{"compound": "monoclinic Sr₄FeMoO₈", "space_group": "C2/m", "method": "r²SCAN+U", "ΔEf [eV atom⁻¹]": -2.71}
{"compound": "orthorhombic FeI₂Br", "space_group": "Imm2", "method": "r²SCAN+U+rVV10", "distance to the convex hull [meV/atom]": 137, "crystal density [g/cc]": 4.73, "E_form (SOC) [eV atom⁻¹]": -0.332}
{"compound": "tetragonal YPd₉Bi₂", "space_group": "P4/mmm", "method": "r2SCAN meta-GGA", "unscreened Drude plasma energy [eV]": 2.91, "minimum principal-axis bare plasma energy ħω_p,min [eV]": 2.25, "negative of the ratio of the real to the imaginary part of the permittivity at 633 nm": 0.05, "solar absorptivity of the opaque material [%]": 40, "daylight transmission at 10 nm thickness [%]": 17, "width of the hyperbolic frequency range [eV]": 0.00}
{"compound": "monoclinic La₆Ir₂TeSe₃", "space_group": "C2/m", "method": "r²SCAN+rVV10", "ρ × λ (worst axis) [×10⁻¹⁶ Ω m²]": 79.0}
{"compound": "cubic Zr₄Co₇Ge₆", "space_group": "Im-3m", "method": "r2SCAN meta-GGA", "single-crystal elastic constant C11 [GPa]": 286, "single-crystal elastic constant C12 [GPa]": 103, "single-crystal elastic constant C44 [GPa]": 117}
{"compound": "monoclinic Y₃NiPt₂", "space_group": "P2₁/m", "method": "r2SCAN meta-GGA", "CIELAB lightness L*": 77, "a*": 1, "CIELAB b* (+ yellow, − blue)": 3, "C*ab": 3}
{"compound": "orthorhombic Sr₃Mg₂In₉", "space_group": "Immm", "method": "r2SCAN meta-GGA", "ρ × λ (worst axis) [×10⁻¹⁶ Ω m²]": 23.7}
{"compound": "triclinic C₁₄H₇N₄O₁₂Rb", "space_group": "P-1", "method": "r²SCAN+rVV10", "n(N 2p) per atom summed over filled states": 1.8, "mean energy of the filled nitrogen 2p states measured from the valence band edge [eV]": -7.69, "n(H 1s) per atom summed over filled states": 0.6, "mean energy of the filled hydrogen 1s states measured from the valence band edge [eV]": -5.85}
{"compound": "triclinic K₂VTe₃", "space_group": "P-1", "method": "r²SCAN+rVV10", "distance to the convex hull [meV/atom]": 39, "atomization energy per atom [eV atom⁻¹]": 3.23, "crystal density [g/cc]": 3.87, "E_form (SOC) [eV atom⁻¹]": -0.845}
{"compound": "orthorhombic NaIn₂I₃", "space_group": "Immm", "method": "r²SCAN+rVV10", "ΔEf [eV atom⁻¹]": -0.79}
{"compound": "cubic Ba₂InRhO₆", "space_group": "Fm-3m", "method": "r2SCAN meta-GGA", "volume scaling exponent of the magnetic moment": 0.07, "bulk modulus of elasticity [GPa]": 152}
{"compound": "orthorhombic La₂IrGe₃", "space_group": "Fmmm", "method": "r2SCAN meta-GGA", "Fermi-level DOS including spin-orbit effects [per eV per atom]": 0.33}